Cl-modified Cu(111) (18.2 Cl nm⁻² added to the bare surface), recoil ejection of Cl from the surface, chlorine at the very top of the slab, attached through 2 Cl–Cu bonds, recoiling perpendicularly outward, 0 K, 0.66 nm² cell
functional: r²SCAN
mean length of its Cl–Cu bonds with the surface prior to the kick: 2.20 Å
Bader partial charge on the recoil chlorine atom before it is kicked: -0.50 e
average QTAIM charge of the Cu atoms directly bonded to it before the impulse: 0.67 e

O vacancy with added 2 H near the interface of amorphous Al2O3 on ZnO(11-20), 0.5 Å deep in ZnO, measured from interface 1
functional: r²SCAN
remark: one site in one model; a metastable level in HSE06; the same calculation in HSE06 missed its lab check
+1/0 CTL relative to the ZnO VBM: 0.12 eV

CoSi2 in Fm-3m, vacancy-mediated Ga diffusion, Si-site species + V_Si pair, chemical-potential range cut off by elemental precipitation or spontaneous vacancies, stability against other compounds not imposed
functional: RPBE on r2SCAN geometries
remark: the same calculation in r2SCAN missed its lab check; a structure wasn't relaxed in its final electronic state; a saddle isn't fully relaxed; an upper bound; diffusion in real samples may be far faster
Q with thermal equilibrium vacancies (Co-rich limit): 2.78 eV
Q with thermal equilibrium vacancies (Si-rich limit): 3.40 eV

(OH + H)/Si(100)-(2×1) (one pair per dimer, all OH on one side of the row), C atom (in C12H31MoN4; bonded to N and 3 C; one of 2 alike) of reacted Mo(NtBu)2(NMe2)2 (turned into C12H31MoN4 (with H from the slab, on O)), 0.42 nm⁻² coverage
functional: r2SCAN ΔSCF on r2SCAN+rVV10 geometries
remark: its lab check passed, but had no case like this; the surface is metastable, as it has a lower form; other products may be lower
C 1s core-level binding energy (CLBE, from the surface's pre-adsorption vacuum level, aligned to one measured peak): 290.75 eV

Ti in P63/mmc, close-packed steps (A and B in turn) on the (0001) surface, stepped (01-16) surface, unreconstructed, one-layer-high steps alternating between two types, terraces 7.5 Å wide, Ti coordinated 11-fold within 3.41 Å
functional: PBEsol
atomic shift from the bulk-truncated position perpendicular to the vicinal plane (positive toward the vacuum): -0.12 Å
mean bond-length relaxation (d − d_bulk)/d_bulk: -1.9 %
centre of gravity of the occupied d states referenced to the Fermi energy: -1.25 eV

amorphous HfSiO4, reaction Hf-O + CH3OH → Hf-OCH3 + H-O of one molecule with one Hf-O bond, at one 2 Å bond picked for a low transition state, with the attacked Hf bonded to 6 O, and the leaving O to 1 Si and 1 Hf at an angle of 164° to the bond
functional: r2SCAN+rVV10
remark: barely checked against measurements; a learned potential made the glass; other bonds change too; probably about 0.2 eV too low, to judge by coupled cluster on molecules; the search is unsure in glasses with a metal
barrier height ΔE‡ relative to the infinitely separated molecule and glass: -0.70 eV

SiO2(101) (α-cristobalite, 4.9 single silanols/nm²), band of the O-H stretch of hydrogen-bonded OH bonded to Si (the 2nd highest in wavenumber of 4 such; one mode per cell) at the reacting site before the step Si-O-H* + HfCl4 → Si-O-HfCl3* + HCl (earlier: SiCl4 binds at O-H and loses Cl as HCl, then H2O replaces the grafted group's Cl with OH, releasing HCl (three times)), supercell cross-section 1.6 nm²
functional: PBEsol
d_avg of the bonds involved in the stretching mode: 0.994 Å

interfacial Ge dangling bond (Si₂Ge back-bonds) at SiO2 on unstrained Si0.75Ge0.25(001), 0.9 Å into the Si0.75Ge0.25 from interface 1, total charge 0, reaction: Ge• + H2O → Ge-OH + H
functional: LC-ωPBE
remark: one path at one site in one model; the released atom ends up bonded, not free; an end point may not be fully relaxed; not checked against measurements
initial-state energy relative to the isolated neutral dangling bond and gas-phase H2O: 0.36 eV
TS energy referenced to the separated reactants, neutral dangling bond and gas-phase H2O: 1.32 eV
EFS − E(DB⁰) − E(H2O, gas): 0.45 eV

the reaction CH3OH* + O* → CH3O* + OH* on Ru(0001) precovered with 5.9 O per nm², 1.02 nm² cell
functional: r2SCAN+rVV10//rev-vdW-DF2
remark: not checked against measurements
ΔEr (each adsorbed species calculated separately): 0.33 eV

layered hexagonal (held flat) ZnO with Y on 4.17% of the cation sites and compensating vacancies on 2.08% of the cation sites, stress-free, one quasi-random Zn45Y2O48 cell
functional: HSE06 on r2SCAN+rVV10 geometries
remark: not checked against measurements
ΔE relative to wurtzite: 135.8 meV per formula unit

a 4-atom Nb cluster on β-Si3N4(10-10) with 4.5 NH2 and 4.5 NH per nm², lowest form found, unreacted with the surface
functional: HSE06+D3(BJ)//r2SCAN+rVV10
remark: the same calculation in r2SCAN+rVV10 missed its lab check; rests on an intact structure that is metastable against reacting with the surface
Eb/n relative to isolated adatoms (positive = attractive): 1.98 eV
mean adsorption energy per atom relative to free atoms (positive = exothermic): 3.79 eV
E_2 + E_2 − EN (adsorbed clusters, N the total number of atoms): 2.74 eV

monoclinic ZrO2 in P21/c, Si on Zr's site next to a vacancy of O, charge -1, spin 1/2, on the O site with 3 Zr at a mean 2.09 Å, about C1 symmetry, nucleus: Zr with 6 O at 2.03 to 2.20 Å, 3.45 Å from the atom with the most spin
functional: PBEsol on HSE06 geometries
remark: the isotropic part is numerically unsure by about 3 MHz; the isotropic part lacks core polarization
isotropic hyperfine parameter a for zirconium-91: -12.5 MHz

isolated Ag adatom on strained Ir(111) (in-plane εxx = εyy = −1.5%)
functional: r2SCAN+rVV10
d_min(adatom–Ir) at the saddle point of the lowest-energy hopping path: 2.66 Å
vertical distance above the clean surface's outermost atom at the saddle of the minimum-barrier hop: 2.28 Å
net atomic charge from Bader analysis at the saddle of the easiest hop: 0.27 e
abs(μ_spin) on the adatom (Hirshfeld, easiest-hop saddle): 0.00 μ_B

α-Al2O3 in R-3c, As on the O site (As(O)), net spin moment: 1 μB for charge +2, 0 μB for charge +1
functional: HISS
remark: one charge is never the lowest (negative U); such values missed their lab check
vertical photoluminescence energy for electron capture at charge +2: 4.29 eV
vertical photoionisation energy for electron release from charge state +1: 7.30 eV
vertical transition energy for radiative hole capture, initial charge state +1: 2.15 eV
vertical photoionization energy for hole emission from charge state +2: 5.15 eV

hydroxylated β-Ga2O3(010) surface with 5.8 terminal and 5.8 bridging OH groups per nm², surface Ga atom (bonded to 4 O, and to N of the adsorbate; 1.9 Å below the adsorbate-free surface's top heavy atom) beside the adsorbed product of the step OH* + NH3 → NH2* + H2O, 0.73 nm⁻² coverage
functional: r2SCAN ΔSCF on r2SCAN+rVV10 geometries
remark: its lab check passed, but had no case like this; its calibration, in a metal, may not carry over; the product may have lower forms
Ga 2p3/2 core-level binding energy (CLBE, from the surface's pre-adsorption vacuum level, aligned to one measured peak): 1122.52 eV

gas-phase abstraction Ru(C2H5)Cp(CO)2 + O → Ru(C2H4)Cp(CO)2 + OH
functional: transition-state theory with Eckart tunneling on PBE0-D3(BJ)//ωB97X-D3(BJ)
remark: not checked against measurements
common logarithm of the high-pressure limiting rate coefficient in cm³ molecule⁻¹ s⁻¹ at 100 °C: -10.8
common logarithm of the high-pressure limiting rate coefficient in cm³ molecule⁻¹ s⁻¹ at 200 °C: -11.1
common logarithm of the high-pressure limiting rate coefficient in cm³ molecule⁻¹ s⁻¹ at 300 °C: -11.3
common logarithm of the high-pressure limiting rate coefficient in cm³ molecule⁻¹ s⁻¹ at 400 °C: -11.4

a-Ga-Zn-O (cation ratio Ga:Zn = 5:1), Ga atom (bonded to 4 O; 1.65 Å from the defect) at an O vacancy (charge +2; the missing O was bonded to 2 Ga and 1 Zn; nearest metals Ga at 1.6 Å, Ga at 2.4 Å, Zn at 2.8 Å, Ga at 3.4 Å and Ga at 3.6 Å)
functional: LAK on r2SCAN geometries
remark: such values missed their lab check; a learned potential made the glass
C_Q(⁷¹Ga): -10.2 MHz

Ge-doped In2O3 (Ia-3, 4.8×10²⁰ cm⁻³, 1.56% of In sites substituted), periodic supercell, dopant charge state q = 0, site next to 6 O, undoped r2SCAN cell parameters, site point group -3, SOC not included
functional: LAK on r2SCAN geometries
remark: not checked against measurements; another form is close in energy, and other methods may prefer it
free-electron count per dopant: 1

monoclinic HfO2, N–Li complex (N(O)–Li(i)), charge +1, spin 1/2, on the O site with 3 Hf at a mean 2.08 Å, about C1 symmetry, nucleus: Hf with 6 O at 2.05 to 2.24 Å and 1 N at 2.14 Å, 2.14 Å from the atom with the most spin
functional: HSE06
remark: this charge is never the stable one; the isotropic part lacks core polarization
smallest-magnitude principal value of the ¹⁷⁷Hf hyperfine tensor: -8.98 MHz
¹⁷⁷Hf principal hyperfine coupling constant (middle by magnitude): -13.2 MHz
largest-magnitude principal value of the ¹⁷⁷Hf hyperfine tensor: -14.3 MHz

aqueous-phase scission of the silicon–tin bond in SiH2(OH)-SnH3 (a molecular model for SiGeSn) by the F⁻ ion, 3 additional explicit water molecules, 1 M etchant, associative mechanism
functional: LC-ωPBE-D3(BJ)/SMD//B3LYP-D4
remark: this method missed its lab check; the change with temperature is unreliable; rough, as its top isn't a saddle
per-bond log10 TST rate (rate in s⁻¹) for 1 M etchant at T = 80 °C: 5.1

charge-compensated Sr-doped tetragonal Hf0.5Zr0.5O2 (P42/nmc) with Sr on 6.25% of cation sites and vacancies on 3.12% of O sites, epitaxially strained to the (111) plane of the polar phase at 0% biaxial strain, in its own lowest-energy orientation, single Hf15Zr15Sr2O62 SQS
functional: HSE06 on r2SCAN+rVV10 geometries
remark: not checked against measurements; the tetragonal cell is distorted, and is tetragonal only on average
highest occupied level relative to that of the polar Pca2_1 film, aligned at the anions: -0.10 eV
conduction band minimum relative to that of the polar Pca21 film (aligned at the anions): 0.37 eV

Al(CH3O)(CH3)2 on aluminum-terminated D0₂₃-structured ZrAl3(110)
functional: detailed balance with unit sticking on optB88-vdW//rev-vdW-DF2
remark: the same calculation in rev-vdW-DF2 missed its lab check on binding energies; some starts fell apart, so it may be short-lived
lg(k_des/s⁻¹) at T = 200 °C: -1.1
lg(k_des/s⁻¹) at T = 300 °C: 2.3
lg(k_des/s⁻¹) at T = 400 °C: 4.7

metathesis reaction Sc(C2H5)2Br + Zn(C2H5)2 → Sc(C2H5)3 + Zn(C2H5)Br in the gas phase
functional: ωB97M-V//ωB97X-D3(BJ)
remark: not checked against measurements
ΔHr(T = 298 K): 67.8 kJ mol⁻¹
ΔG_rxn (100 °C, 1 bar): 67.9 kJ mol⁻¹
ΔG_rxn (200 °C, 1 bar): 67.4 kJ mol⁻¹
ΔG_rxn (300 °C, 1 bar): 66.7 kJ mol⁻¹
ΔG_rxn (400 °C, 1 bar): 65.9 kJ mol⁻¹

reaction Ru(dmbd)(CO)3* → Ru(CH3C(CH2)C(CH2)CH2)(CO)3* + H* on Al-terminated RuAl(100) precovered with 1.9 CH3CH(CH2)CH3 per nm², 1.61 nm² cell, dmbd: 2,3-dimethylbutadiene
functional: rev-vdW-DF2
remark: DFT didn't follow the whole path
breaking C-H bond distance at the TS: 1.83 Å
imaginary frequency of the transition state (magnitude, rigid slab): 565 1/cm
net Bader charge on the adsorbate in the activated complex: -3.55 e
zero-point vibrational energy correction to the forward reaction barrier: -0.20 eV

bare GaP(110), etch step (*P)2(*PH)GaBr → the surface without it + GaBr(g) (GaBr leaving; once the site has reacted with 1 HBr), 1.25 nm² cell
functional: r2SCAN+rVV10
remark: not checked against measurements; it's only for a move to another site
reaction energy to the adsorbed products, before desorption: 2.01 eV

Si-terminated C49-TiSi2(021) surface with one Si atom 0.3 Å below it replaced by Mg, axis setting a < c < b
functional: BEEF-vdW on rescaled rev-vdW-DF2 geometries
remark: the same calculation in rev-vdW-DF2 missed its lab check on pure metals; the real surface would probably be partly covered by its own adatoms
Mg_Si defect formation energy with chemical potentials from solid Mg and solid Si: 0.16 eV
ΔE_seg (this site minus the equivalent site at 5.1 Å depth): -1.00 eV

otherwise clean Ge(001)-(2×1) surface, reaction CH3* + H* → CH4(g) (recombinative desorption) at neighbouring atoms of two dimers in one row (Ge-CH3 and Ge-H), periodic surface cell, 2.56 nm²
functional: rev-vdW-DF2//r2SCAN+rVV10
remark: not checked against measurements
reaction energy ΔEr to the isolated products: 0.33 eV
reaction energy to the adsorbed products, before desorption: 0.31 eV
desorption energy of the gaseous product: 0.02 eV

amorphous InGaZnO4 with 6.9 OH per nm², surface Zn atom (bonded to 3 O, and to C of the adsorbate; 0.7 Å below the adsorbate-free surface's top heavy atom) beside intact adsorbed Pt(MeCp)Me3, coverage 0.86 per nm²
functional: r2SCAN ΔSCF on r2SCAN+rVV10 geometries
remark: its lab check passed, but had no case like this; one small patch, and a learned potential made the glass; the surface is metastable, as it has a lower form; partly dissociated, with a bond stretched by over 18%; a bond of the surface opens
zinc 2p3/2 core-electron binding energy shift (ΔCEBE) from the same level in the substrate: 0.54 eV
Zn 2p3/2 XPS shift due to initial-state effects, measured from the substrate's own peak: 0.62 eV
Zn 2p3/2 core-level shift from the substrate line (final-state part only): -0.08 eV

amorphous oxide with a metal composition of In:Ga:Zn = 1:3:2, Zn atom (bonded to 5 O; 3.46 Å from the defect) at an O vacancy (charge 0; the missing O was bonded to 2 Ga and 1 Zn; nearest metals Ga at 1.5 Å, Ga at 1.5 Å, Zn at 2.0 Å, Ga at 2.9 Å and Zn at 3.5 Å)
functional: r²SCAN
remark: such values missed their lab check; a learned potential made the glass; the sign means little, as η is near 1
⁶⁷Zn quadrupole coupling C_Q (eQV_zz/h): -16.9 MHz
quadrupolar asymmetry: 0.99

WO3 glass, reaction W-O + HCl → W-Cl + H-O of one molecule with one W-O bond, at one 1.7 Å bond picked for a low transition state, with the attacked W bonded to 5 O, and the leaving O to 1 W
functional: r2SCAN on r2SCAN+rVV10 geometries
remark: the same calculation in r2SCAN+rVV10 missed its lab check on reaction energies; a learned potential made the glass; other bonds change too; its cells are open ones, with large voids; the search is unsure in glasses with a metal; the attacked bond doesn't fully break
energy of reaction from the separated gas molecule and glass, negative when energetically favored: -0.83 eV

interstitial H near the interface of Si3N4 on the polar faces of Al0.25Ga0.75N, 0.1 Å into the amorphous Si3N4 from interface 2, the N face, (000-1), of Al0.25Ga0.75N against Si3N4, bonded to 1 N at charge +1, bonded to 1 Si at charge -1
functional: TASK
remark: one site in one model; shallow levels aren't counted
equilibrium trap charge state with the Fermi level at Ev of Al0.25Ga0.75N: 1 e
q (EF at Al0.25Ga0.75N CBM): -1 e

amorphous oxide with a metal composition of In:Ga:Zn = 2:3:1, In atom (bonded to 5 O; 2.20 Å from the defect) at an O vacancy (charge +2; the missing O was bonded to 3 In; nearest metals In at 2.2 Å, In at 2.4 Å, In at 2.7 Å, Ga at 2.8 Å and Zn at 3.3 Å)
functional: LAK on r2SCAN geometries
remark: such values missed their lab check, which had only other elements; a learned potential made the glass
QCC C_Q for In-115: 210 MHz